First-principles data

V_O with added N near the a-Al2O3/a-InGaZnO4 interface, z = 1.5 Å into amorphous InGaZnO4, with z = 0 at interface 1 / TASK (remark: one site in one model; the glass itself may hold the carrier; the defect moves or rebonds away from this site; the same calculation in HSE06 missed its lab check) / transition level above valence band of amorphous InGaZnO4 (+4/+1): 0.95 eV
Fe_Ga close to the interface of the a-SiO2/a-InGaZnO4 heterostructure, model no. 2, z = 4.1 Å into amorphous InGaZnO4, with z = 0 at interface 1 / HISS (remark: one site in one model; the glass itself may hold the carrier; includes a wider rearrangement of the stack; an unsure charge correction) / transition level above valence band of amorphous InGaZnO4 (+2/+1): 0.99 eV / transition level above valence band of amorphous InGaZnO4 (+1/0): 0.90 eV
O interstitial near the amorphous HfO2/amorphous InGaZnO4 interface, amorphous InGaZnO4 layer, 4.5 Å away from interface 2, bonded to 2 oxygen when the charge is +2, and to 1 indium and 2 zinc when it is -2 / HISS (remark: one site in one model; the glass itself may hold the carrier; not converged with the cell's size; the same calculation in HSE06 missed its lab check) / transition level above valence band of amorphous InGaZnO4 (+2/+1): 0.93 eV